DFT results

| compound | system | functional | remark | domain-wall motion barrier without the defect, for the same wall area [eV] |
|---|---|---|---|---|
| Sc in place of Al paired with O in place of N at the 180° domain wall on (10-10) in wurtzite AlN | the zigzag inversion boundary IDB*, charge +1, defect at (0.333, 0.667, 0) and (-0.333, 0.333, 0) of the non-polar parent's cell, one defect per 93 Å² of wall, wall moving held flat | r²SCAN+rVV10 | not checked against measurements | 3.109 |